DFT (LDA) predicts that AuGaSe2 (#166) (remark: doubtful: it includes the strain energy of another functional's geometry) has a formation energy of -0.12 eV/atom.
DFT-r2SCAN gives BaMgPtGe2 (I-4m2) a formation energy of -0.66 eV/atom.
DFT-r2SCAN gives quaternary Heusler MnCoNiAl a formation energy of -0.52 eV/atom.
DFT-r2SCAN gives stannite Cu2CdGeSe4 (I-42m) a formation energy of -0.42 eV/atom.
SevenNet-l3i5 (machine-learned potential) predicts that ZrAgGe2 (#129) has a formation energy of -0.42 eV/atom.
DFT-r2SCAN predicts that BaCd2O3 (P-3m1) has a formation energy of -1.70 eV/atom.
DFT-PBEsol predicts that LiRhTe2 (#164) has a formation energy of -0.61 eV/atom.
LAK predicts that LaZnAl (#12) (remark: doubtful: it includes the strain energy of another functional's geometry) has a formation energy of -0.38 eV/atom.
DFT-r2SCAN gives Cs3NbO4 (#44) a formation energy of -2.35 eV/atom.
PET-MAD-S 1.6 (machine-learned potential) gives In2Ga3AlN6 (#156) a formation energy of -0.57 eV/atom.
DFT (LDA) gives ScZrP2 (#123) a formation energy of -1.59 eV/atom.
vdW-DF2 predicts that LuZrSbO6 (#149) has a formation energy of -2.93 eV/atom.
DFT (LDA) predicts that Cu3Sn2S2 (#166) has a formation energy of -0.18 eV/atom.
DFT-r2SCAN gives K4H3Br (Pmmm) a formation energy of -0.70 eV/atom.
DFT-PBEsol gives LaAuCdSb2 (#156) a formation energy of -0.59 eV/atom.
DFT (LDA) predicts that CaZrP2O8 (#12) (remark: doubtful: it includes the strain energy of another functional's geometry) has a formation energy of -3.10 eV/atom.
DFT-r2SCAN gives Co4Ni6CuAg (#139) a formation energy of 0.07 eV/atom.
DFT-HSE06 predicts that Pd7Sb (#225) has a formation energy of -0.36 eV/atom.
optB86b-vdW predicts that YSc3In2N6 (#156) (remark: doubtful: it includes the strain energy of another functional's geometry) has a formation energy of -1.34 eV/atom.
DFT (LDA) gives HfTe2S (#11) (remark: doubtful: it includes the strain energy of another functional's geometry) a formation energy of -0.87 eV/atom.
PET-OMAD-S (machine-learned potential) predicts that Cd2Hg4Se3S3 (#1) has a formation energy of -0.33 eV/atom.
OFR2 gives Ti4MgC2P (P-6m2) a formation energy of -0.84 eV/atom.
vdW-DF-cx gives BaScIn2 (P4/mmm) (remark: doubtful: it includes the strain energy of another functional's geometry) a formation energy of -0.48 eV/atom.
DFT-HSE06 gives Sc6Co3In2Ga (#65) (remark: doubtful) a formation energy of -0.61 eV/atom.
DFT-HSE06 predicts that SrCaPBr (#160) (remark: doubtful: it includes the strain energy of another functional's geometry) has a formation energy of -1.71 eV/atom.
optB88-vdW gives Ca4Sn6AlZn (#1) a formation energy of -0.48 eV/atom.
WC predicts that MgSnCu3Ag (R3m) (remark: doubtful: it includes the strain energy of another functional's geometry) has a formation energy of -0.09 eV/atom.
SCAN predicts that WRh7 (#225) has a formation energy of -0.12 eV/atom.
DFT-HSE06 predicts that Ca4PbO5 (#87) has a formation energy of -2.54 eV/atom.
r²SCAN+rVV10 predicts that PbGeSi3 (#160) has a formation energy of 0.25 eV/atom.
DFT-r2SCAN predicts that Cu2ScAlO4 (#166) (2/2 SL) has a formation energy of -2.40 eV/atom.
DFT-r2SCAN predicts that LaIn2 (#74) has a formation energy of -0.67 eV/atom.